DFT results

According to GGA-PBEsol, the (001) surface of PdNiSi2 in P21/m (11.7 Å film) has a mean distance to the nearest neighbour of 2.306 Å, a distance between the film's outermost nuclei of 10.44 Å and a shortest distance between two atoms of 2.260 Å. At the r2SCAN meta-GGA level, the (111) facet of cuprite-type Ag2O (8.3 Å thick film) shows a mean distance to the nearest neighbour of 2.063 Å, a distance between the film's outermost nuclei of 6.769 Å and a shortest distance between two atoms of 2.032 Å.